First-principles data

- the gas-phase ion-pair formation e⁻ + IrH2Cl2 → IrH2Cl⁺ + Cl⁻ + e⁻: ωB97M-V//ωB97X-D3(BJ) (remark: not checked against measurements) thermochemical threshold Eth(0 K) 8.90 eV
- (0001) surface of β-Si3N4 with NH2 and NH coverages of 6.0 and 6.0 nm⁻², C atom (in C5HF6O2, which has no bond to the surface; bonded to H and 2 C) of reacted hexafluoroacetylacetone (enol) (split into C5HF6O2 (with no bond to the surface) and H (on N)), at a coverage of 0.67/nm²: r²SCAN on r²SCAN+rVV10 geometries (remark: other products may be lower) initial-state Bader charge of C (no core hole) 0.03 e, q_Bader(C) with the core hole (hole charge included) -1.23 e, increase in the adsorbate's Bader electron population with the core hole (an overestimate of the charge transfer) 0.08
- amorphous InGaO_x (In/Ga = 1/1), O atom (bonded to 2 In and 1 Ga; 2.80 Å from the defect) at an O vacancy (charge 0; the missing O was bonded to 3 Ga; nearest metals Ga at 1.5 Å, Ga at 1.7 Å, Ga at 2.5 Å, In at 3.0 Å and Ga at 3.3 Å): r2SCAN meta-GGA (remark: not checked against measurements; a learned potential made the glass; with the core hole its sign may differ) initial-state contribution to the O 1s binding energy shift from the average over O atoms in the defect-free film -0.05 eV, initial-state ΔBE(O 1s) vs. the same atom without the defect 0.39 eV
- (101) surface of α-cristobalite SiO2 with 4.9 Q³ silanols/nm², band of the antisymmetric C-H stretch of CH3 bonded to Si (4 modes per cell) at the reacting site after the step O-H* + SiMe3Cl → O-SiMe2Cl* + CH4, in-plane cell area of 1.6 nm²: rev-vdW-DF2 (remark: not checked against measurements; the product may have lower forms) IIR per cell (E ⊥ surface) 3.7 km/mol
- the aqueous equilibrium [Ni(H2O)6]²⁺ + Cl⁻ ⇌ [NiCl(H2O)5]⁺ + H2O: ωB97M-V/SMD//B3LYP-D4 with 12 explicit outer waters (remark: this method missed its lab check; the method's mean absolute error on like measurements is 1.8 log units) log K for binding at 25 °C 0.4, standard molar Gibbs energy of reaction at 25 °C -2.0 kJ mol⁻¹
- epitaxial Cu strained to the in-plane lattice of Ru(0001), θ = 2 ML: r²SCAN+rVV10 work function 4.50 eV, closest film–substrate contact to Ru, first film layer 2.63 Å, atoms-in-molecules (AIM) charge per atom of the first layer 0.06 e, abs(μ_spin) per atom (Hirshfeld, top layer) 0.00 μB, top-layer d-band center, εd − EF -2.41 eV
- amorphous In-Ga oxide (In:Ga = 3:1), O atom (bonded to 4 In; 3.54 Å from the defect) at an O vacancy (charge 0; the missing O was bonded to 4 In; nearest metals In at 1.9 Å, In at 2.1 Å, In at 2.3 Å, In at 3.0 Å and Ga at 3.2 Å): HSE06 on r²SCAN geometries (remark: such values missed their lab check; a learned potential made the glass; it may ionize in a larger cell) ¹⁷O QCC (C_Q) 1.85 MHz
- yttrium-doped ZrO2 in the polar Pca2_1 phase, Y on 6.25% of cation sites with compensating V_O on 1.56% of O sites, (001) film, εxx = εyy = -1%, single SQS cell (Zr30Y2O63), lowest unconstrained switching pathway found, 32 f.u. switched: r²SCAN+rVV10 cell volume per cation at the saddle point 33.79 Å3, calculated energy band gap (at the transition state) 4.1 eV
- an isolated pair of neutral Ti and Cd atoms, lowest electronic state found, spin-unrestricted: scalar-relativistic r²SCAN 2M_S at R = 1.3 Å 4, 2M_S at R = 1.4 Å 4, 2M_S at R = 1.5 Å 4, 2M_S at R = 1.6 Å 4, 2M_S at R = 1.8 Å 4, 2M_S at R = 2 Å 4
- wurtzite AlN with Zn on 6.25% of the cation sites and compensating vacancies on 2.08% of the N sites, stress-free, one quasi-random Al45Zn3N47 cell, uniform polarization reversal through the layered hexagonal structure: DFT-LDA (remark: the same calculation in r2SCAN+rVV10 missed its lab check; real films switch at far lower fields) theoretical intrinsic coercivity from the steepest slope of the polarization-reversal path, forward 25.5 MV/cm, ideal coercive field from the steepest point of the switching energy profile, backward 25.3 MV/cm
- gadolinium-doped ZrO2, antipolar orthorhombic phase (Pbca), 6.25% of cation sites doped, 1.56% of oxygen sites vacant as compensation, epitaxially strained to the (111) plane of the polar phase at 0% biaxial strain, in its own lowest-energy orientation, single Zr30Gd2O63 SQS: r²SCAN+rVV10 (remark: not checked against measurements) total energy difference with respect to the Pca2_1 ferroelectric film -7.9 meV per formula unit
- gas-phase dissociation BH2Et → BHEt + H: CCSD(T)//ωB97X-D3(BJ) (remark: not checked against measurements) energy required to break the bond at T = 0 K 4.43 eV